First-principles data

hexagonal CoSn₂Zr₆ [No. 189], neutral tin vacancy, 27-atom cell by HISS (remark: doubtful: a missing or small moment may come from starting with too little spin, or none) -> density of states within about 0.4 eV of the Fermi level 0.674 states/eV per atom
PtPd2Te6 [P-3m1], neutral O interstitial, 36-atom cell, from the pure elements by r2SCAN meta-GGA -> defect formation energy -0.16 eV
tetragonal GeSi₂ [No. 141] by r2SCAN meta-GGA -> volume 20.9 Å³/atom
rhombohedral CuO₈Pd₄ [No. 160] by DFT (PBEsol) -> density of states within about 0.4 eV of the Fermi level 0.503 states/eV per atom, spin polarisation near the Fermi level 4.63 %, shear modulus (Hill average) 11.00 GPa, Young's modulus (Hill average) 32.06 GPa, highest zone-centre vibration of the computed cell 567.8 cm⁻¹, largest spin moment on one atom 0.251 μB
Pt5Pd4 [Immm], (010) surface, 12.4 Å film by DFT (PBEsol) -> surface energy 2.30 J/m2
Sr2Ca2Zn3 [R-3m], neutral Ca interstitial, 28-atom cell, from the pure elements by DFT (PBEsol) -> defect formation energy 0.51 eV
tetragonal Ag₄Sc₅Zn(101) [No. 123], 13.2 Å film by DFT (PBEsol) -> work function 3.57 eV
rhombohedral Al₃B₂Ga₃P₈ [No. 160], arsenic-for-phosphorus substitution (site 1 of 8), 1 in 24 by SCAN+rVV10 (remark: doubtful: it includes the strain energy of another functional's geometry) -> substitution energy 0.08 eV